Computed values

- In$_{8}$Sb$_{7}$As [No. 216], temperature: 300, grain: 20: Boltzmann equation in PET-MAD, on a structure that the potential relaxed and DFT didn't share of the heat-carrying phonons' scattering that is by four-phonon collisions at 300 K by the Boltzmann equation in a learned potential 15.0 %, free path beyond which half of the heat is carried at 300 K by the Boltzmann equation in a learned potential 283.4 nm, lattice thermal conductivity along a at 300 K by the Boltzmann equation in a learned potential 12.22 W/(m K), lattice thermal conductivity along b at 300 K by the Boltzmann equation in a learned potential 12.22 W/(m K), lattice thermal conductivity along c at 300 K by the Boltzmann equation in a learned potential 12.22 W/(m K)
- BaTiP$_{2}$O$_{8}$ [No. 15], temperature: 300: Boltzmann equation in PET-MAD, on a structure that the potential relaxed and DFT didn't share of the heat-carrying phonons' scattering that is by four-phonon collisions at 300 K by the Boltzmann equation in a learned potential 14.2 %, free path beyond which half of the heat is carried at 300 K by the Boltzmann equation in a learned potential 1.9 nm, lattice thermal conductivity along a at 300 K by the Boltzmann equation in a learned potential 0.87 W/(m K), lattice thermal conductivity along b at 300 K by the Boltzmann equation in a learned potential 2.44 W/(m K), lattice thermal conductivity along c at 300 K by the Boltzmann equation in a learned potential 1.27 W/(m K)